DFT results

γ′-Fe₄C (+3% axial strain along [111] at fixed cross-section) was studied in RPBE, where its magnetic moment equals 1.68 μB/atom.
hexagonal NbFeS₄ (P-6m2, no. 187) (ferromagnetic) was studied in PBE, where its magnetic moment equals 0.26 μB/atom.